DFT results

Ba2CaPbZr4O12 (space group I4/mmm)
functional: PBE
remark: doubtful: it includes the strain energy of another functional's geometry
alloy formation enthalpy from the P4/mmm parent compounds BaPbZr2O6 and BaCaZr2O6: 0.510 meV/atom